{"formula": "tetragonal RhHg₂", "sg": "P4/mmm", "case": "at the r2SCAN equilibrium geometry", "xc": "HSE06 + Boltzmann transport with a constant relaxation time", "remark": "the same calculation in r2SCAN missed its lab check on Hall coefficients for a constant mean free path; a component's sign depends on the scattering that is assumed", "low-field ordinary Hall constant at 295 K for a field applied along the a direction (positive if hole-like) [×10⁻¹⁰ m³/C]": -1.85, "initial slope dρ_H/dB of the ordinary Hall resistivity at 295 K for B ∥ c (negative if electron-like) [×10⁻¹⁰ m³/C]": -0.314, "ordinary Hall effect (OHE) coefficient averaged over orientations at 295 K (weak field, negative for electrons) [×10⁻¹⁰ m³/C]": -1.34}
{"formula": "elementary step MoOI₂* + * → MoI₂* + O* on Mo(110)", "xc": "RPBE//rev-vdW-DF2", "remark": "the saddle has no imaginary mode on a rigid slab", "activation energy from the adsorbed reactant [eV]": 0.10}